Computed values

With r2SCAN, we obtain for TaHf7 intermetallic (I4/mmm) (in the unit cell of TaNb7) a density of states within about 0.2 eV of the Fermi level of 1.312 states/eV per atom.

Calculations on CaMo2O4 (calcium molybdenum oxide) (I41/amd) with SCAN+rVV10 yield an energy of formation of -2.28 eV/atom.